Relaxed structures from a DFT study of interstitial H near the interface of HfO2/SiO2 on Si0.75Ge0.25(001) strained to Si

They can include metastable forms and reference structures, such as a clean host or a free molecule. Learned potentials proposed many of the starting structures, and made any amorphous part.

A periodic cell (Ge44H9Hf66O260Si200, charge +1), relaxed in HSE06:
579
Lattice="10.8885 10.8885 0 -10.8885 10.8885 0 1.0626 -0.3853 38.1647" pbc="T T T"
O -8.047 13.645 0.106
O 2.84 13.646 0.104
O -2.572 8.13 0.155
Si -1.412 9.266 0.21
Si -6.846 14.743 0.234
Si 4.041 14.744 0.232
O -2.573 19.018 0.156
Si -1.413 20.154 0.211
Si 1.594 1.741 0.335
Si 1.997 7.059 0.295
Si -6.821 9.387 0.286
Si 4.067 9.388 0.286
Si 1.593 12.63 0.334
Si 1.997 17.947 0.296
Si -3.683 6.98 0.409
Si -3.684 17.869 0.41
Si -1.756 3.562 0.5
Si -3.396 12.684 0.502
Si 7.492 12.684 0.501
Si -1.756 14.451 0.5
Si 0.246 8.136 1.508
Ge 2.824 10.942 1.55
Si 0.246 19.025 1.508
Si 3.059 5.5 1.642
Ge -5.303 8.18 1.637
Ge 5.585 8.18 1.637
Ge -8.064 10.941 1.55
Si -2.382 10.932 1.643
Si 8.506 10.933 1.642
Si -5.216 13.66 1.623
Si 5.671 13.661 1.62
Si 3.059 16.389 1.641
Ge -2.588 5.383 1.742
Ge -2.588 16.271 1.742
Ge 0.06 2.752 1.769
Ge 0.059 13.641 1.768
Si -6.597 12.256 2.938
Si 4.292 12.257 2.937
Ge 1.545 4.211 2.998
Si -1.078 6.782 2.957
Si -9.375 9.522 2.973
Si 1.513 9.523 2.973
Ge -3.878 9.612 2.976
Ge 7.01 9.612 2.976
Ge 1.546 15.099 2.998
Si -1.078 17.671 2.957
Si -3.983 4.092 3.137
Si -6.561 6.801 3.107
Si 4.328 6.801 3.108
Si -3.981 14.981 3.14
Si -1.128 1.288 3.174
Si -1.128 12.177 3.175
Ge -2.489 8.15 4.342
Ge -2.488 19.04 4.341
Si -2.551 2.712 4.42
Si 0.189 5.503 4.438
Si -7.984 8.197 4.367
Si 2.905 8.199 4.367
Si -5.285 10.928 4.378
Si 5.604 10.93 4.377
Ge -7.964 13.618 4.351
Si -2.549 13.6 4.423
Ge 2.927 13.619 4.351
Si 0.191 16.392 4.438
Si -5.248 5.472 4.514
Si 5.641 5.472 4.515
Si -10.637 10.84 4.47
Si 0.252 10.841 4.471
Si 1.558 6.854 5.746
Si -3.92 12.255 5.746
Si 6.969 12.256 5.746
Si 1.559 17.74 5.747
Si 1.579 1.365 5.797
Si -1.17 4.093 5.773
Si 4.248 4.102 5.776
Si -3.854 6.827 5.818
Si 7.035 6.83 5.817
Si -6.613 9.545 5.764
Si -1.153 9.513 5.765
Si 4.275 9.548 5.763
Si 1.583 12.254 5.797
Si -1.164 14.981 5.775
Si 4.251 14.99 5.776
Si -1.153 20.402 5.766
Si 0.192 2.728 7.147
Ge -2.541 10.884 7.125
Ge 8.349 10.887 7.125
Ge -5.288 13.604 7.136
Ge 5.607 13.608 7.138
Si -2.491 5.469 7.168
Ge 2.894 5.478 7.151
Ge 0.174 8.146 7.167
Si -5.241 8.191 7.158
Si 5.65 8.196 7.156
Si -7.936 10.926 7.16
Si 2.957 10.93 7.163
Si 0.204 13.62 7.151
Si -2.488 16.359 7.165
Ge 2.898 16.366 7.152
Ge 0.176 19.035 7.166
Si -1.163 1.364 8.514
Ge -3.9 4.119 8.538
Si 1.516 4.107 8.527
Si -6.578 6.813 8.532
Si 4.308 6.821 8.526
Si -3.89 9.532 8.549
Si 7 9.536 8.549
Ge -9.331 9.567 8.54
Ge 1.559 9.569 8.537
Si -1.156 12.25 8.507
Ge -3.905 15.01 8.528
Si 1.536 14.99 8.538
Si -1.176 6.798 8.59
Si -6.609 12.257 8.573
Si 4.289 12.258 8.575
Si -1.173 17.684 8.59
Si 2.909 2.785 9.869
Si 0.191 5.444 9.941
Si -5.266 5.47 9.939
Si 5.616 5.471 9.929
Ge -7.933 8.169 9.944
Si -2.541 8.181 9.934
Ge 2.956 8.173 9.945
Si 8.353 8.185 9.93
Si -5.216 10.905 9.919
Si 0.136 10.893 9.905
Si 5.688 10.919 9.924
Si 11.019 10.886 9.905
Ge -2.541 13.579 9.925
Ge 8.351 13.583 9.943
Si 2.946 13.684 9.889
Si 0.204 16.335 9.94
Si 1.532 1.392 11.12
Si 1.558 12.277 11.111
Si -1.197 4.11 11.277
Si 4.25 4.128 11.305
Si -3.914 6.829 11.277
Si 1.543 6.811 11.312
Si 6.967 6.837 11.264
Si -1.207 9.544 11.34
Si 9.682 9.539 11.348
Si -6.524 9.55 11.28
Si 4.373 9.559 11.268
Si -1.189 14.983 11.256
Si 4.304 15 11.349
Si 1.555 17.691 11.322
Si -3.9 12.227 11.369
Si 6.993 12.229 11.393
Ge 0.156 2.653 12.539
Ge -7.955 10.98 12.489
Ge 2.964 10.994 12.495
Ge 0.194 13.561 12.522
Ge -2.569 5.473 12.683
Si 2.947 5.537 12.693
Ge -5.212 8.186 12.746
Si 0.189 8.177 12.674
Ge 5.683 8.2 12.741
Si -5.323 13.585 12.678
Ge -2.531 16.379 12.653
Si 2.982 16.431 12.694
Si 0.197 19.061 12.676
Si -2.598 10.841 12.787
Si 8.331 10.863 12.796
Si 5.656 13.623 12.758
Si 1.659 9.574 13.847
Ge 1.547 4.073 13.877
Si -9.261 9.587 13.871
Ge 1.583 14.962 13.878
Si -4.139 15.153 13.949
Si -1.051 12.117 13.979
Si -1.161 6.844 14.067
Si -6.638 12.207 14.062
Si 4.286 12.22 14.067
Si 9.758 12.202 14.062
Si -1.156 17.733 14.086
Si -6.657 6.915 14.189
Si 4.192 6.952 14.159
Si 6.976 14.991 14.155
Ge 7.032 9.521 14.346
Ge -3.868 9.506 14.36
H -3.313 14.187 14.887
Si 2.618 2.501 15.225
Si 0.01 5.209 15.223
Si 2.641 13.383 15.235
Si 0.048 16.102 15.218
Si 0.533 0.172 15.296
Si -2.191 2.963 15.317
Si -7.645 8.77 15.346
Si 0.589 11.024 15.285
Si 3.253 8.791 15.353
Si -5.848 10.42 15.384
Si 5.057 10.427 15.392
Si -5.051 5.753 15.452
Si 5.765 5.832 15.456
Si -1.887 13.625 15.476
Si -2.635 7.816 15.636
Si 8.239 7.826 15.636
O 1.546 1.378 15.724
O 1.543 12.272 15.72
O -1.089 4.099 15.775
O -1.054 14.962 15.787
O -3.829 6.743 15.887
O 7.053 6.732 15.872
H 0.776 5.815 16.33
H 0.787 16.701 16.345
O 3.059 3.285 16.57
O 3.047 14.181 16.582
O 0.313 10.232 16.69
O 8.167 13.083 16.655
O 0.301 21.133 16.701
O 2.481 8.653 16.82
H -5.609 10.867 16.787
H 5.299 10.852 16.8
O -2.552 12.954 16.77
O 2.469 19.539 16.815
O 5.093 5.414 16.868
O 5.122 16.278 16.868
O -1.98 8.052 17.122
O -2.001 18.938 17.126
Si 1.281 9.358 17.683
Si 1.275 20.253 17.678
O -4.343 14.448 17.882
Si 2.607 3.356 18.121
Si 2.598 14.264 18.133
O 6.496 14.443 18.057
O 1.1 3.985 18.248
O -0.828 5.902 18.17
Si -2.994 13.611 18.206
Si 7.875 13.602 18.162
Si -5.534 15.498 18.242
O -0.833 16.802 18.171
O 1.082 14.877 18.251
Si 5.328 15.534 18.28
Si -1.091 7.486 18.368
O 0.336 8.246 18.369
Si -1.1 18.387 18.37
O 0.326 19.141 18.364
O -1.638 3.459 18.63
O -8.22 12.767 18.736
O 2.671 12.785 18.746
O -1.642 14.383 18.671
O 3.886 4.146 18.769
Si -0.365 4.48 18.818
O -8.927 10.255 18.837
O 1.959 10.268 18.83
O 3.842 15.09 18.785
Si -0.359 15.399 18.846
O 7.467 12.387 19.119
O -3.495 12.476 19.205
O 6.004 5.489 19.427
O -4.943 5.575 19.45
Si -8.829 11.631 19.692
Si 2.062 11.64 19.692
O -1.87 7.736 19.79
O -1.874 18.633 19.794
O 0.558 1.252 20.054
O -4.236 10.095 20.141
O 6.658 10.072 20.132
O 0.561 12.151 20.056
O -0.166 4.71 20.388
Si -3.371 11.447 20.44
Si 7.527 11.431 20.41
O -0.15 15.634 20.409
O 9.119 11.139 20.604
O -1.77 11.168 20.568
Si -4.51 5.193 20.968
O -7.964 11.458 21.034
O 2.924 11.458 21.032
Si -4.499 16.056 20.971
Si -0.507 1.022 21.221
O -3.071 4.534 21.239
Si -0.51 11.919 21.218
O -3.063 15.399 21.259
Si -1.695 7.982 21.388
Si -1.698 18.872 21.393
Hf -4.899 8.805 21.469
Hf 5.989 8.796 21.462
O 6.375 6.652 21.639
O -5.619 15.048 21.597
O 5.271 15.058 21.595
O -4.514 6.665 21.665
O 3.24 5.757 21.828
O -0.531 8.942 21.76
O -3.801 12.081 21.844
O 7.063 12.092 21.797
O 3.237 16.649 21.833
O -0.535 19.828 21.775
Hf -1.185 4.456 21.997
O -6.741 8.227 22.031
O 4.144 8.223 22.022
Hf -1.178 15.348 22.014
O -0.864 2.407 22.058
O -0.863 13.301 22.059
O -1.578 6.571 22.233
O -3.039 8.562 22.198
O 7.844 8.555 22.204
O -1.584 17.458 22.23
O 2.852 3.142 22.334
O 1.551 7.704 22.308
O 2.853 14.033 22.334
O 1.553 18.597 22.313
Si 3.88 4.369 22.359
Si 3.88 15.261 22.359
O 0.143 0.272 22.501
Si 3.011 7.188 22.528
O 0.125 11.159 22.499
Si 3.012 18.08 22.533
O 5.401 10.259 22.738
O -5.486 10.26 22.754
Hf 3.136 11.924 22.948
Hf -7.752 11.921 22.95
O 0.382 4.801 23.312
Hf 0.692 9.231 23.289
O 0.388 15.695 23.321
Hf 0.694 20.121 23.297
O 2.585 9.956 23.442
Hf -3.318 6.636 23.492
O -8.299 9.956 23.451
Hf -3.319 17.526 23.489
Hf -4.316 11.726 23.724
Hf 6.574 11.733 23.69
O 4.89 12.826 23.74
O -5.999 12.826 23.751
O 1.579 1.816 23.882
O 1.575 12.706 23.875
O 3.832 4.605 24.01
O -4.424 5.01 23.986
O 3.833 15.492 24.012
O -4.423 15.9 23.984
Hf -0.458 1.539 24.118
O -2.041 4.861 24.105
Hf -0.46 12.426 24.122
O -2.037 15.75 24.107
O 3.344 7.214 24.199
O -5.015 7.609 24.206
O 5.871 7.609 24.195
O -2.487 12.871 24.182
O 8.399 12.869 24.163
O 3.345 18.103 24.205
Hf 1.837 3.827 24.34
Hf -6.455 9.192 24.301
Hf 4.433 9.195 24.29
Hf 1.84 14.715 24.345
O 0.567 7.824 24.818
O 0.567 18.712 24.825
Hf -0.471 6.029 24.893
O -2.166 7.437 24.946
O -0.253 10.606 24.899
O 10.635 10.607 24.899
Hf -0.47 16.918 24.901
O -2.169 18.322 24.946
O -4.679 10.145 25.075
O 6.211 10.151 25.055
Hf 5.034 5.918 25.15
O -7.183 11.218 25.232
O 3.703 11.218 25.222
Hf -3.398 14.496 25.181
Hf 7.491 14.493 25.177
Hf 5.036 16.804 25.153
O 0.11 3.061 25.421
O 0.113 13.949 25.423
O 1.369 5.481 25.616
O 1.37 16.368 25.626
O -4.32 12.562 25.708
O 6.571 12.56 25.691
Hf -6.359 13.076 25.883
Hf 4.534 13.073 25.875
O 2.706 3.004 26.054
O 2.709 13.888 26.053
O -5.312 14.896 26.088
O 5.578 14.892 26.089
Hf 2.148 7.312 26.172
O -7.187 8.77 26.195
O 3.701 8.771 26.185
Hf 2.15 18.2 26.178
O -4.196 6.261 26.489
O 6.69 6.265 26.488
O 3.747 6.024 26.668
O -2.288 9.762 26.689
O 8.602 9.76 26.683
O 3.749 16.911 26.671
O -1.107 5.99 26.768
O -1.11 16.879 26.773
Hf -2.594 7.574 26.948
Hf 8.293 7.576 26.949
Hf -4.073 10.632 26.938
Hf 6.818 10.636 26.919
O 1.45 0.768 27.02
O 1.273 9.114 27.034
Hf -0.369 10.422 26.954
Hf 10.52 10.421 26.954
O 1.45 11.656 27.019
O 1.273 20.003 27.037
O -2.909 3.747 27.071
Hf -7.878 10.465 27.079
Hf 3.011 10.465 27.073
O -2.91 14.639 27.074
O -0.966 1.45 27.203
O -0.966 12.34 27.206
Hf 0.929 2.705 27.324
Hf 0.93 13.593 27.326
O -6.204 11.776 27.516
O 4.688 11.773 27.506
O -4.385 8.805 27.731
O 6.5 8.814 27.724
Hf -4.384 4.909 28.058
Hf -4.386 15.803 28.059
O 1.933 6.893 28.227
O -0.92 7.926 28.184
O 1.937 17.783 28.231
O -0.921 18.815 28.186
O 7.255 12.019 28.345
O -0.509 3.906 28.363
O -3.632 12.02 28.355
O -0.509 14.796 28.365
O 2.236 3.776 28.481
Hf -2.022 13.381 28.544
Hf 8.866 13.378 28.542
O 2.237 14.663 28.481
O -5.985 14.556 28.621
O 4.904 14.554 28.622
Hf 3.369 5.462 28.652
O -2.87 6.166 28.706
Hf 3.372 16.348 28.654
O -2.873 17.059 28.708
Hf -0.938 5.849 28.91
Hf -0.941 16.739 28.913
O -5.677 6.383 29.01
O 5.209 6.387 29.006
O -8.127 9.711 29.039
O 2.765 9.709 29.032
O -0.273 10.32 29.032
O 10.614 10.321 29.031
Hf 0.825 8.502 29.138
Hf 0.824 19.391 29.14
Hf -5.298 12.766 29.367
Hf 5.59 12.761 29.364
O 0.915 1.859 29.52
O 0.914 12.748 29.519
Hf -5.124 8.318 29.559
Hf 5.763 8.325 29.554
O -3.598 14.349 29.572
O 7.291 14.345 29.57
O -5.489 10.469 29.806
O 5.398 10.474 29.809
O -7.161 12.388 30.063
O 3.725 12.387 30.058
O 0.171 6.928 30.274
O 0.17 17.816 30.275
Hf 2.35 2.96 30.364
O -1.627 12.754 30.432
O 9.26 12.751 30.43
Hf 2.35 13.848 30.364
O 2.89 5.095 30.536
O -3.512 8.203 30.541
O 7.373 8.207 30.538
O 2.89 15.983 30.537
Hf -7.281 10.357 30.684
Hf 3.603 10.357 30.682
Hf -0.002 11.365 30.744
Hf 10.886 11.365 30.745
O -1.352 4.639 30.916
O -1.352 15.529 30.916
O 0.897 9.349 31.045
O 0.892 20.237 31.047
O -6.481 8.471 31.06
O 4.406 8.473 31.057
O -5.039 13.375 31.407
O 5.849 13.374 31.405
Hf -2.966 14.119 31.562
Hf 7.923 14.119 31.56
O 1.941 0.836 31.761
O 1.059 3.677 31.823
O 1.942 11.726 31.76
O 1.058 14.565 31.823
Si -0.31 4.484 32.129
Si -3.178 8.398 32.106
Si 7.709 8.4 32.103
Si -0.31 15.373 32.129
O 3.505 3.377 32.223
O -3.82 4.912 32.245
O 3.504 14.265 32.223
O -3.819 15.802 32.247
Hf 0.269 7.854 32.302
Hf 0.266 18.742 32.303
O 2.394 7.204 32.421
O -1.72 7.836 32.365
O -1.014 10.976 32.438
O 9.875 10.977 32.439
O 2.393 18.092 32.422
O -1.722 18.724 32.362
O -3.426 9.942 32.485
O 7.462 9.943 32.484
Hf 2.512 5.178 32.616
Hf 2.512 16.065 32.617
Si -6.065 13.477 32.674
Si 4.824 13.477 32.673
O 0.349 5.8 32.776
O -3.079 12.585 32.797
O 7.81 12.586 32.797
O 0.348 16.688 32.777
O -4.385 7.58 32.92
O 6.502 7.582 32.917
O -7.678 9.831 32.861
O 3.21 9.831 32.86
O -6.642 11.998 33.041
O 4.247 11.998 33.041
O 4.728 5.943 33.103
Hf -6.837 7.943 33.125
Hf 4.053 7.944 33.122
Si -2.481 11.126 33.088
Si 8.407 11.127 33.087
Si -8.149 11.352 33.149
Si 2.739 11.352 33.149
O 4.728 16.831 33.105
O -1.118 3.574 33.238
O -1.12 14.462 33.237
Si -4.513 5.931 33.252
Si 6.375 5.932 33.252
O -5.466 14.189 34.013
O 5.423 14.189 34.011
O 0.297 8.702 34.097
O 0.295 19.591 34.098
O 1.916 0.773 34.465
O 1.915 11.663 34.464
O 2.437 5.189 34.577
O 2.436 16.077 34.578
O -3.704 5.832 34.665
O -2.627 10.942 34.711
O 8.26 10.942 34.71
O -3.706 16.723 34.665
Si -0.909 3.417 34.895
Si -0.91 14.306 34.894
O 3.416 7.598 34.979
O 3.415 18.486 34.981
O 0.617 2.87 35.241
O 0.616 13.759 35.24
O -1.263 4.891 35.439
O -1.627 7.447 35.412
O -2.095 13.372 35.431
O 8.794 13.372 35.431
O -1.265 15.78 35.438
O -1.629 18.336 35.413
O 3.482 2.517 35.498
Si -0.133 8.121 35.528
O 3.481 13.406 35.497
Si -5.783 13.663 35.537
Si 5.105 13.664 35.536
Si -0.134 19.009 35.528
Si 1.951 1.941 35.595
Si -2.404 6.045 35.623
Si 2.44 6.437 35.597
Si 1.95 12.83 35.594
Si -2.406 16.934 35.624
Si 2.438 17.325 35.598
Si -3.087 12.113 35.719
Si 7.801 12.114 35.718
O -4.697 12.441 35.666
O 6.192 12.442 35.666
O 0.936 6.968 35.888
O 0.934 17.855 35.887
O -0.079 9.189 36.782
O -5.452 14.65 36.796
O 5.435 14.652 36.794
O -0.08 20.078 36.783
O 1.863 1.242 37.053
O 2.842 5.863 37.069
O -3.024 5.978 37.122
O 1.862 12.131 37.052
O 2.84 16.751 37.07
O -3.025 16.866 37.123
H -5.109 9.574 37.244
H 5.78 9.575 37.245
O -2.783 11.653 37.227
O 8.106 11.653 37.227
H -0.198 3.619 37.349
H -0.199 14.508 37.349
O -6.872 7.906 37.985
O 4.016 7.907 37.985
